Simulation summary

| Formula | System | Functional | Remark | Binding energy of the Ru 3d5/2 photoemission line (zero at the Fermi level, calibrated using one measured line) [eV] | Ru 3d5/2 CLS relative to the substrate component [eV] | Ru 3d5/2 core-level shift excluding final-state screening, relative to the same line of the substrate [eV] | Ru 3d5/2 XPS shift due to final-state effects, measured from the substrate's own peak [eV] |
|---|---|---|---|---|---|---|---|
| Ru(0001), with a quarter layer of O in hcp hollows (2×2) | surface Ru atom (bonded to O and 9 Ru, and to S of the adsorbate; 1.1 Å below the adsorbate-free surface's top heavy atom; one of 3 alike) beside reacted COS (split into CO (on Ru) and S (on Ru)), coverage 0.99 per nm² | r²SCAN ΔSCF on r²SCAN+rVV10 geometries | its lab check passed, but had no case like this; other products may be lower | 280.21 | 0.21 | 0.22 | -0.01 |